First-principles data

We ran GFN1-xTB (tight binding) on Ge₈Si₇Sn [Cm] and found that its hole mass (harmonic mean over directions) is 0.177 m_e.
We ran DFT-PBE on CdHgBe3Se5 [Imm2] (+2.4% uniaxial strain along [100], other dimensions held) and found that its hole mass (harmonic mean over directions) is 0.283 m_e, its energy relative to the unstrained cell is 3.856 meV/atom and its uniaxial stress, positive in tension is 2.308 GPa.
We ran DFT-PBEsol on an atomically thin sheet of SSe₃W₂ (+1.2% biaxial strain in its plane) and found that its hole mass (harmonic mean over directions) is 0.425 m_e.
When Cl₂Se₃ [P2₁/c] (-1.2% uniaxial strain along [100]) is calculated with r2SCAN+D3(BJ) (remark: doubtful), the hole mass (harmonic mean over directions) is 2.285 m_e.
When lead titanate [Amm2] is calculated with DFT (LDA), the hole mass (harmonic mean over directions) is 0.423 m_e.
We ran GLLB-SC on an atomically thin sheet of cadmium bromide (on the lattice of CdCl2) and found that its hole mass (harmonic mean over directions) is 0.777 m_e.
We ran DFT-PBEsol on Ge₃N₈Si₂Sn [Pm] (+2.25% shear strain between [001] and [010]) (remark: doubtful) and found that its hole mass (harmonic mean over directions) is 1.789 m_e.
We ran DFT-PBEsol on AlGaIn₂O₆ [R3] (+1.2% biaxial strain in the (0001) plane) (remark: doubtful) and found that its hole mass (harmonic mean over directions) is 1.880 m_e.